Relaxed structures from a DFT study of these cases, among others:
- the reaction HCl(g) → HCl(surface, split or whole) on initially bare anatase TiO2(001), after adsorbing 0.8 HCl per nm²
- the reaction HCl(g) → HCl(surface, split or whole) on initially bare anatase TiO2(001), after adsorbing 1.6 HCl per nm²
- the removal of one surface atom as H2O(g) on initially bare anatase TiO2(001), after adsorbing 1.6 HCl per nm²
- the reaction HCl(g) → HCl(surface, split or whole) on initially bare anatase TiO2(001), after adsorbing 3.1 HCl per nm²
- the removal of one surface atom as H2O(g) on initially bare anatase TiO2(001), after adsorbing 3.1 HCl per nm²
- the reaction HCl(g) → HCl(surface, split or whole) on initially bare anatase TiO2(001), after adsorbing 5.5 HCl per nm²
- the removal of one surface atom as TiCl4(g) on initially bare anatase TiO2(001), after adsorbing 5.5 HCl per nm²
- the removal of one surface atom as H2O(g) on initially bare anatase TiO2(001), after adsorbing 5.5 HCl per nm²

They can include metastable forms and reference structures, such as a clean host or a free molecule. Learned potentials proposed many of the starting structures, and made any amorphous part.

The surface at one coverage (ClHO72Ti36), relaxed in r2SCAN+rVV10 with the first 54 atoms held:
110
Lattice="11.3252 0 0 0 11.3252 0 0 0 28" pbc="T T F"
O 3.769 2.027 2
O 7.544 2.027 2
O 11.319 2.027 2
O 3.769 5.802 2
O 7.544 5.802 2
O 11.319 5.802 2
O 3.769 9.577 2
O 7.544 9.577 2
O 11.319 9.577 2
Ti 3.769 3.681 2.552
Ti 7.544 3.681 2.552
Ti 11.319 3.681 2.552
Ti 3.769 7.456 2.552
Ti 7.544 7.456 2.552
Ti 11.319 7.456 2.552
Ti 3.769 11.231 2.552
Ti 7.544 11.231 2.552
Ti 11.319 11.231 2.552
O 1.882 0.134 2.915
O 5.657 0.134 2.915
O 9.432 0.134 2.915
O 1.882 3.909 2.915
O 5.657 3.909 2.915
O 9.432 3.909 2.915
O 1.882 7.684 2.915
O 5.657 7.684 2.915
O 9.432 7.684 2.915
O 3.769 3.637 4.476
O 7.544 3.637 4.476
O 11.319 3.637 4.476
O 3.769 7.412 4.476
O 7.544 7.412 4.476
O 11.319 7.412 4.476
O 3.769 11.187 4.476
O 7.544 11.187 4.476
O 11.319 11.187 4.476
Ti 1.881 3.761 4.87
Ti 5.657 3.761 4.87
Ti 9.432 3.761 4.87
Ti 1.881 7.536 4.87
Ti 5.657 7.536 4.87
Ti 9.432 7.536 4.87
Ti 1.881 11.311 4.87
Ti 5.657 11.311 4.87
Ti 9.432 11.311 4.87
O 1.881 1.839 5.289
O 5.657 1.839 5.289
O 9.432 1.839 5.289
O 1.881 5.614 5.289
O 5.657 5.614 5.289
O 9.432 5.614 5.289
O 1.881 9.389 5.289
O 5.657 9.389 5.289
O 9.432 9.389 5.289
O 1.808 3.727 6.872
O 5.656 3.723 6.861
O 9.504 3.727 6.872
O 1.902 7.504 6.851
O 5.656 7.497 6.859
O 9.41 7.504 6.851
O 1.918 11.277 6.852
O 5.656 11.287 6.86
O 9.394 11.277 6.852
Ti 1.919 9.409 7.243
Ti 9.392 9.409 7.243
Ti 1.839 1.864 7.281
Ti 5.656 1.878 7.298
Ti 9.472 1.864 7.281
Ti 1.841 5.636 7.289
Ti 5.656 5.646 7.289
Ti 9.471 5.636 7.289
Ti 5.656 9.427 7.265
O 11.318 9.346 7.598
O 11.318 1.661 7.677
O 3.746 1.786 7.696
O 7.566 1.786 7.696
O 3.759 5.51 7.681
O 7.552 5.51 7.681
O 11.318 5.678 7.703
O 3.785 9.299 7.656
O 7.527 9.299 7.656
O 5.656 1.986 9.249
O 1.864 5.809 9.243
O 5.656 5.774 9.246
O 9.447 5.809 9.243
O 1.888 9.525 9.186
O 9.424 9.525 9.186
O 5.656 9.578 9.229
O 1.809 1.979 9.268
O 9.502 1.979 9.267
Ti 11.319 9.446 9.475
Ti 3.748 1.79 9.604
Ti 7.564 1.79 9.604
Ti 3.755 5.55 9.591
Ti 7.556 5.55 9.591
Ti 3.777 9.341 9.592
Ti 7.535 9.341 9.591
Ti 11.319 1.521 9.711
Ti 11.318 6.098 9.728
O 3.742 0.125 10.132
O 7.57 0.125 10.132
O 3.741 3.883 10.119
O 7.571 3.884 10.119
O 3.775 7.691 10.134
O 7.536 7.691 10.133
O 11.319 11.173 10.173
O 11.319 7.821 10.257
O 11.319 5.22 11.247
H 11.319 4.284 11.537
Cl 11.317 2.324 11.855

The surface at one coverage (Cl2H2O72Ti36), relaxed in r2SCAN+rVV10 with the first 54 atoms held:
112
Lattice="11.3252 0 0 0 11.3252 0 0 0 28" pbc="T T F"
O 3.769 2.027 2
O 7.544 2.027 2
O 11.319 2.027 2
O 3.769 5.802 2
O 7.544 5.802 2
O 11.319 5.802 2
O 3.769 9.577 2
O 7.544 9.577 2
O 11.319 9.577 2
Ti 3.769 3.681 2.552
Ti 7.544 3.681 2.552
Ti 11.319 3.681 2.552
Ti 3.769 7.456 2.552
Ti 7.544 7.456 2.552
Ti 11.319 7.456 2.552
Ti 3.769 11.231 2.552
Ti 7.544 11.231 2.552
Ti 11.319 11.231 2.552
O 1.882 0.134 2.915
O 5.657 0.134 2.915
O 9.432 0.134 2.915
O 1.882 3.909 2.915
O 5.657 3.909 2.915
O 9.432 3.909 2.915
O 1.882 7.684 2.915
O 5.657 7.684 2.915
O 9.432 7.684 2.915
O 3.769 3.637 4.476
O 7.544 3.637 4.476
O 11.319 3.637 4.476
O 3.769 7.412 4.476
O 7.544 7.412 4.476
O 11.319 7.412 4.476
O 3.769 11.187 4.476
O 7.544 11.187 4.476
O 11.319 11.187 4.476
Ti 1.881 3.761 4.87
Ti 5.657 3.761 4.87
Ti 9.432 3.761 4.87
Ti 1.881 7.536 4.87
Ti 5.657 7.536 4.87
Ti 9.432 7.536 4.87
Ti 1.881 11.311 4.87
Ti 5.657 11.311 4.87
Ti 9.432 11.311 4.87
O 1.881 1.839 5.289
O 5.657 1.839 5.289
O 9.432 1.839 5.289
O 1.881 5.614 5.289
O 5.657 5.614 5.289
O 9.432 5.614 5.289
O 1.881 9.389 5.289
O 5.657 9.389 5.289
O 9.432 9.389 5.289
O 9.439 7.506 6.847
O 1.81 3.723 6.873
O 5.643 3.726 6.854
O 9.517 3.729 6.864
O 1.911 7.515 6.854
O 5.619 7.499 6.855
O 1.91 11.274 6.856
O 5.722 11.286 6.875
O 9.337 11.278 6.868
Ti 9.353 9.401 7.25
Ti 1.835 1.86 7.295
Ti 5.702 1.868 7.312
Ti 9.435 1.853 7.297
Ti 1.848 5.635 7.276
Ti 5.617 5.633 7.256
Ti 9.507 5.622 7.255
Ti 1.922 9.413 7.262
Ti 5.692 9.42 7.27
O 7.553 5.556 7.611
O 11.299 9.372 7.623
O 11.308 1.667 7.688
O 3.757 1.771 7.702
O 7.569 1.914 7.733
O 3.744 5.511 7.665
O 0.009 5.686 7.68
O 7.526 9.224 7.662
O 3.804 9.342 7.686
O 5.647 5.722 9.199
O 9.461 5.747 9.201
O 1.864 5.806 9.237
O 1.883 9.497 9.207
O 9.359 9.475 9.222
O 1.815 1.952 9.275
O 5.672 2.015 9.255
O 9.484 2.012 9.275
O 5.727 9.527 9.27
Ti 7.557 5.649 9.477
Ti 11.305 9.436 9.485
Ti 3.763 1.775 9.596
Ti 3.747 5.545 9.589
Ti 3.799 9.34 9.604
Ti 11.304 1.527 9.714
Ti 7.563 2.298 9.737
Ti -0.001 6.078 9.719
Ti 7.537 9.06 9.707
O 3.776 0.096 10.104
O 3.732 3.883 10.107
O 3.797 7.677 10.12
O 7.531 7.388 10.151
O 11.289 7.796 10.243
O 11.267 11.168 10.151
O 7.569 4.019 10.251
O 7.555 1.408 11.241
O 11.317 5.195 11.229
H 11.32 4.267 11.545
H 7.576 0.482 11.561
Cl 7.595 9.846 11.845
Cl 0.024 2.311 11.854

The surface at one coverage (Cl4H4O72Ti36), relaxed in r2SCAN+rVV10 with the first 54 atoms held:
116
Lattice="11.3252 0 0 0 11.3252 0 0 0 28" pbc="T T F"
O 3.769 2.027 2
O 7.544 2.027 2
O 11.319 2.027 2
O 3.769 5.802 2
O 7.544 5.802 2
O 11.319 5.802 2
O 3.769 9.577 2
O 7.544 9.577 2
O 11.319 9.577 2
Ti 3.769 3.681 2.552
Ti 7.544 3.681 2.552
Ti 11.319 3.681 2.552
Ti 3.769 7.456 2.552
Ti 7.544 7.456 2.552
Ti 11.319 7.456 2.552
Ti 3.769 11.231 2.552
Ti 7.544 11.231 2.552
Ti 11.319 11.231 2.552
O 1.882 0.134 2.915
O 5.657 0.134 2.915
O 9.432 0.134 2.915
O 1.882 3.909 2.915
O 5.657 3.909 2.915
O 9.432 3.909 2.915
O 1.882 7.684 2.915
O 5.657 7.684 2.915
O 9.432 7.684 2.915
O 3.769 3.637 4.476
O 7.544 3.637 4.476
O 11.319 3.637 4.476
O 3.769 7.412 4.476
O 7.544 7.412 4.476
O 11.319 7.412 4.476
O 3.769 11.187 4.476
O 7.544 11.187 4.476
O 11.319 11.187 4.476
Ti 1.881 3.761 4.87
Ti 5.657 3.761 4.87
Ti 9.432 3.761 4.87
Ti 1.881 7.536 4.87
Ti 5.657 7.536 4.87
Ti 9.432 7.536 4.87
Ti 1.881 11.311 4.87
Ti 5.657 11.311 4.87
Ti 9.432 11.311 4.87
O 1.881 1.839 5.289
O 5.657 1.839 5.289
O 9.432 1.839 5.289
O 1.881 5.614 5.289
O 5.657 5.614 5.289
O 9.432 5.614 5.289
O 1.881 9.389 5.289
O 5.657 9.389 5.289
O 9.432 9.389 5.289
O 1.881 3.73 6.847
O 9.439 7.511 6.847
O 5.676 3.734 6.852
O 9.401 3.743 6.853
O 1.948 7.513 6.868
O 5.571 7.518 6.866
O 1.818 11.289 6.867
O 5.737 11.285 6.872
O 9.408 11.276 6.889
Ti 5.582 5.619 7.25
Ti 9.442 5.62 7.237
Ti 1.789 1.848 7.262
Ti 5.736 1.838 7.261
Ti 9.429 1.834 7.286
Ti 1.923 5.624 7.253
Ti 1.881 9.391 7.293
Ti 5.654 9.389 7.306
Ti 9.418 9.376 7.313
O 3.783 1.861 7.63
O 0.008 5.599 7.62
O 7.521 5.696 7.611
O 7.565 1.943 7.697
O 11.283 1.937 7.666
O 3.756 5.531 7.666
O 0.004 9.345 7.692
O 3.769 9.558 7.7
O 7.531 9.333 7.759
O 5.714 1.849 9.241
O 1.854 1.856 9.214
O 1.891 5.569 9.217
O 5.618 5.568 9.202
O 9.439 5.647 9.176
O 9.394 1.893 9.296
O 9.453 9.2 9.284
O 1.911 9.326 9.278
O 5.596 9.265 9.297
Ti 3.781 1.865 9.476
Ti 0.003 5.406 9.524
Ti 7.519 5.654 9.483
O 11.186 11.309 9.618
Ti 11.316 1.897 9.737
Ti 7.56 2.252 9.711
Ti 3.76 5.234 9.714
Ti 7.534 8.984 9.748
Ti 11.31 9.611 9.658
Ti 3.77 9.753 9.68
O 3.785 0.112 10.107
O 11.271 3.752 10.051
O 3.775 3.522 10.221
O 7.557 3.93 10.156
O 7.502 7.272 10.283
Cl 11.324 7.203 10.989
O 3.761 6.121 11.223
O 7.552 9.912 11.228
H 3.711 7.032 11.574
H 7.523 10.833 11.557
O 0.469 9.908 11.682
Cl 7.489 1.462 11.838
Cl 3.618 9.012 11.878
H 0.501 10.871 11.909
Cl 0.278 1.592 12.014
H 1.271 9.485 12.033

The surface at one coverage (Cl7H7O72Ti36), relaxed in r2SCAN+rVV10 with the first 54 atoms held:
122
Lattice="11.3252 0 0 0 11.3252 0 0 0 28" pbc="T T F"
O 3.769 2.027 2
O 7.544 2.027 2
O 11.319 2.027 2
O 3.769 5.802 2
O 7.544 5.802 2
O 11.319 5.802 2
O 3.769 9.577 2
O 7.544 9.577 2
O 11.319 9.577 2
Ti 3.769 3.681 2.552
Ti 7.544 3.681 2.552
Ti 11.319 3.681 2.552
Ti 3.769 7.456 2.552
Ti 7.544 7.456 2.552
Ti 11.319 7.456 2.552
Ti 3.769 11.231 2.552
Ti 7.544 11.231 2.552
Ti 11.319 11.231 2.552
O 1.882 0.134 2.915
O 5.657 0.134 2.915
O 9.432 0.134 2.915
O 1.882 3.909 2.915
O 5.657 3.909 2.915
O 9.432 3.909 2.915
O 1.882 7.684 2.915
O 5.657 7.684 2.915
O 9.432 7.684 2.915
O 3.769 3.637 4.476
O 7.544 3.637 4.476
O 11.319 3.637 4.476
O 3.769 7.412 4.476
O 7.544 7.412 4.476
O 11.319 7.412 4.476
O 3.769 11.187 4.476
O 7.544 11.187 4.476
O 11.319 11.187 4.476
Ti 1.881 3.761 4.87
Ti 5.657 3.761 4.87
Ti 9.432 3.761 4.87
Ti 1.881 7.536 4.87
Ti 5.657 7.536 4.87
Ti 9.432 7.536 4.87
Ti 1.881 11.311 4.87
Ti 5.657 11.311 4.87
Ti 9.432 11.311 4.87
O 1.881 1.839 5.289
O 5.657 1.839 5.289
O 9.432 1.839 5.289
O 1.881 5.614 5.289
O 5.657 5.614 5.289
O 9.432 5.614 5.289
O 1.881 9.389 5.289
O 5.657 9.389 5.289
O 9.432 9.389 5.289
O 5.697 3.731 6.839
O 1.935 7.506 6.845
O 9.474 11.284 6.846
O 1.798 3.744 6.864
O 9.477 3.729 6.868
O 5.691 7.502 6.872
O 9.34 7.516 6.862
O 1.918 11.28 6.869
O 5.567 11.294 6.867
Ti 1.872 1.839 7.275
Ti 5.599 1.85 7.266
Ti 9.477 1.832 7.265
Ti 1.845 5.627 7.259
Ti 5.71 5.605 7.263
Ti 9.419 5.616 7.271
Ti 1.927 9.386 7.268
Ti 5.654 9.388 7.288
Ti 9.355 9.4 7.264
O 7.548 1.787 7.642
O 3.782 5.55 7.645
O 11.32 9.324 7.639
O 0.002 1.796 7.684
O 3.745 1.979 7.67
O 7.557 5.555 7.676
O 11.309 5.762 7.658
O 3.774 9.342 7.691
O 7.515 9.528 7.66
O 5.646 1.991 9.229
O 9.424 5.645 9.248
O 1.883 5.722 9.23
O 1.89 9.373 9.248
O 9.415 9.486 9.218
O 1.867 1.839 9.255
O 9.449 1.81 9.259
O 5.685 5.535 9.254
O 5.638 9.39 9.288
Ti 7.535 1.676 9.524
Ti 3.783 5.423 9.529
Ti 11.313 9.217 9.516
O 3.852 0.05 9.643
O 11.278 3.83 9.634
Ti 11.316 5.738 9.635
O 7.468 7.582 9.605
Ti 3.75 1.95 9.678
Ti -0.001 2.126 9.66
Ti 7.558 5.891 9.663
Ti 7.54 9.5 9.72
Ti 3.78 9.674 9.666
O 7.446 0.02 10.052
O 3.7 3.78 10.102
O 11.263 7.562 10.078
Cl 11.31 11.088 10.921
Cl 7.58 3.509 10.978
Cl 3.87 7.258 10.961
O 0.437 2.409 11.71
O 8.014 6.201 11.692
O 3.427 9.932 11.697
H 0.422 3.364 11.938
H 8.052 7.168 11.904
H 1.297 2.048 12.011
Cl 7.803 9.194 12.011
H 3.322 10.879 11.953
Cl 3.453 1.618 12.059
Cl 11.269 5.432 12.066
H 8.799 5.775 12.074
H 2.829 9.376 12.229
H 0.788 7.322 12.742
Cl 1.072 8.462 13.319

The surface at one coverage (Cl9H9O72Ti36), relaxed in r2SCAN+rVV10 with the first 54 atoms held:
126
Lattice="11.3252 0 0 0 11.3252 0 0 0 28" pbc="T T F"
O 3.769 2.027 2
O 7.544 2.027 2
O 11.319 2.027 2
O 3.769 5.802 2
O 7.544 5.802 2
O 11.319 5.802 2
O 3.769 9.577 2
O 7.544 9.577 2
O 11.319 9.577 2
Ti 3.769 3.681 2.552
Ti 7.544 3.681 2.552
Ti 11.319 3.681 2.552
Ti 3.769 7.456 2.552
Ti 7.544 7.456 2.552
Ti 11.319 7.456 2.552
Ti 3.769 11.231 2.552
Ti 7.544 11.231 2.552
Ti 11.319 11.231 2.552
O 1.882 0.134 2.915
O 5.657 0.134 2.915
O 9.432 0.134 2.915
O 1.882 3.909 2.915
O 5.657 3.909 2.915
O 9.432 3.909 2.915
O 1.882 7.684 2.915
O 5.657 7.684 2.915
O 9.432 7.684 2.915
O 3.769 3.637 4.476
O 7.544 3.637 4.476
O 11.319 3.637 4.476
O 3.769 7.412 4.476
O 7.544 7.412 4.476
O 11.319 7.412 4.476
O 3.769 11.187 4.476
O 7.544 11.187 4.476
O 11.319 11.187 4.476
Ti 1.881 3.761 4.87
Ti 5.657 3.761 4.87
Ti 9.432 3.761 4.87
Ti 1.881 7.536 4.87
Ti 5.657 7.536 4.87
Ti 9.432 7.536 4.87
Ti 1.881 11.311 4.87
Ti 5.657 11.311 4.87
Ti 9.432 11.311 4.87
O 1.881 1.839 5.289
O 5.657 1.839 5.289
O 9.432 1.839 5.289
O 1.881 5.614 5.289
O 5.657 5.614 5.289
O 9.432 5.614 5.289
O 1.881 9.389 5.289
O 5.657 9.389 5.289
O 9.432 9.389 5.289
O 5.709 3.732 6.842
O 1.933 7.507 6.842
O 9.483 11.282 6.842
O 1.798 3.741 6.867
O 9.476 3.729 6.868
O 5.702 7.504 6.868
O 9.349 7.517 6.867
O 1.926 11.279 6.867
O 5.572 11.292 6.867
Ti 1.879 1.837 7.278
Ti 9.485 1.832 7.265
Ti 5.604 1.852 7.264
Ti 1.831 5.627 7.264
Ti 5.713 5.608 7.264
Ti 9.432 5.612 7.278
Ti 1.936 9.383 7.264
Ti 5.655 9.387 7.278
Ti 9.381 9.402 7.264
O 7.552 1.774 7.635
O 3.779 5.548 7.634
O 0.003 9.323 7.633
O 0.009 1.789 7.686
O 3.749 1.978 7.667
O 7.561 5.565 7.686
O 11.301 5.753 7.666
O 3.785 9.339 7.685
O 7.525 9.529 7.668
O 9.451 1.818 9.241
O 5.661 1.997 9.222
O 5.678 5.592 9.24
O 1.889 5.771 9.222
O 1.901 9.367 9.239
O 9.437 9.547 9.222
O 1.876 1.809 9.282
O 9.429 5.586 9.283
O 5.653 9.361 9.282
Ti 7.542 1.676 9.516
Ti 3.769 5.447 9.514
Ti 11.317 9.222 9.515
O 3.866 0.043 9.632
O 0.087 3.818 9.629
O 7.641 7.596 9.63
Ti 3.76 1.955 9.679
Ti 0.007 2.12 9.664
Ti 11.313 5.732 9.68
Ti 7.558 5.897 9.664
Ti 7.536 9.508 9.68
Ti 3.781 9.67 9.663
O 7.473 0.022 10.065
O 3.701 3.793 10.065
O 11.247 7.569 10.067
Cl 7.641 3.525 10.948
Cl 3.864 7.3 10.942
Cl 0.084 11.069 10.949
O 11 2.398 11.706
O 7.221 6.183 11.704
O 3.447 9.948 11.704
Cl 3.778 1.651 12.046
H 10.953 3.34 11.978
Cl 0.004 5.428 12.046
H 7.172 7.126 11.975
Cl 7.56 9.215 12.049
H 3.397 10.89 11.978
H 6.614 5.647 12.246
H 10.399 1.857 12.25
H 2.847 9.408 12.251
H 4.581 3.543 12.757
H 0.822 7.322 12.763
H 8.361 11.112 12.76
Cl 8.654 0.92 13.347
Cl 4.87 4.681 13.335
Cl 1.116 8.451 13.356

The surface at one coverage (Cl14H14O72Ti36), relaxed in r2SCAN+rVV10 with the first 54 atoms held:
136
Lattice="11.3252 0 0 0 11.3252 0 0 0 28" pbc="T T F"
O 3.769 2.027 2
O 7.544 2.027 2
O 11.319 2.027 2
O 3.769 5.802 2
O 7.544 5.802 2
O 11.319 5.802 2
O 3.769 9.577 2
O 7.544 9.577 2
O 11.319 9.577 2
Ti 3.769 3.681 2.552
Ti 7.544 3.681 2.552
Ti 11.319 3.681 2.552
Ti 3.769 7.456 2.552
Ti 7.544 7.456 2.552
Ti 11.319 7.456 2.552
Ti 3.769 11.231 2.552
Ti 7.544 11.231 2.552
Ti 11.319 11.231 2.552
O 1.882 0.134 2.915
O 5.657 0.134 2.915
O 9.432 0.134 2.915
O 1.882 3.909 2.915
O 5.657 3.909 2.915
O 9.432 3.909 2.915
O 1.882 7.684 2.915
O 5.657 7.684 2.915
O 9.432 7.684 2.915
O 3.769 3.637 4.476
O 7.544 3.637 4.476
O 11.319 3.637 4.476
O 3.769 7.412 4.476
O 7.544 7.412 4.476
O 11.319 7.412 4.476
O 3.769 11.187 4.476
O 7.544 11.187 4.476
O 11.319 11.187 4.476
Ti 1.881 3.761 4.87
Ti 5.657 3.761 4.87
Ti 9.432 3.761 4.87
Ti 1.881 7.536 4.87
Ti 5.657 7.536 4.87
Ti 9.432 7.536 4.87
Ti 1.881 11.311 4.87
Ti 5.657 11.311 4.87
Ti 9.432 11.311 4.87
O 1.881 1.839 5.289
O 5.657 1.839 5.289
O 9.432 1.839 5.289
O 1.881 5.614 5.289
O 5.657 5.614 5.289
O 9.432 5.614 5.289
O 1.881 9.389 5.289
O 5.657 9.389 5.289
O 9.432 9.389 5.289
O 9.453 11.275 6.849
O 1.857 3.741 6.854
O 5.664 3.737 6.861
O 9.471 3.754 6.864
O 1.967 7.497 6.853
O 5.647 7.526 6.884
O 9.352 7.514 6.859
O 1.849 11.291 6.869
O 5.684 11.262 6.863
Ti 9.43 5.618 7.249
Ti 1.781 9.398 7.247
Ti 9.537 9.406 7.215
Ti 1.847 1.847 7.276
Ti 5.787 1.845 7.31
Ti 9.356 1.844 7.265
Ti 1.907 5.625 7.258
Ti 5.636 5.593 7.259
Ti 5.566 9.417 7.285
O 11.31 9.305 7.381
O 7.586 1.881 7.453
O 0.003 1.948 7.731
O 3.748 1.889 7.69
O 3.771 5.542 7.672
O 7.541 5.632 7.652
O 11.321 5.695 7.692
O 3.751 9.469 7.737
O 7.583 9.434 7.87
O 9.516 1.621 9.243
O 5.667 1.651 9.192
O 5.673 5.526 9.24
O 1.885 5.57 9.243
O 9.416 5.606 9.239
O 1.868 1.782 9.286
O 1.804 9.285 9.251
O 5.598 9.474 9.351
Ti 3.873 1.78 9.546
Ti 11.319 5.475 9.608
Ti 7.537 5.849 9.568
H 8.793 1.204 9.744
Ti 0.08 2.052 9.66
Ti 3.769 5.654 9.654
O 3.852 7.447 9.731
Ti 3.7 9.224 9.725
Ti 7.379 9.366 9.68
H 6.635 0.718 9.826
H 1.099 8.89 9.784
Cl 9.79 9.676 9.767
O 7.499 7.552 9.98
O 3.8 3.631 10.1
O 11.279 3.769 10.133
O 3.681 11.255 10.087
O 7.365 0.109 10.228
H 3.891 11.299 11.041
H 3.931 3.615 11.067
H 10.759 0.166 11.18
H 7.359 0.269 11.198
Cl 0.062 6.999 11.245
O 11.258 0.994 11.263
Cl 7.483 4.577 11.485
Cl 3.641 5.699 12.06
Cl 3.456 9.16 12.055
Cl 4.5 1.685 12.23
Cl 7.294 9.226 12.284
H 6.697 5.991 12.707
Cl 1.481 3.151 12.798
H 5.179 6.493 12.79
O 7.339 0.803 12.932
H 6.416 1.165 12.895
H 6.442 7.582 12.887
H 1.933 10.656 12.885
H 2.675 0.697 13.045
H 7.969 1.559 13.032
O 1.819 0.244 13.2
Cl 9.585 2.791 13.207
O 6.118 6.668 13.162
Ti 0.122 1.496 13.333
Cl 10.064 10.739 13.385
Ti 7.689 10.589 14.432
Cl 5.516 10.521 14.782
Cl 8.302 8.717 15.404
Cl 0.31 1.513 15.518
Cl 8.235 0.76 15.925
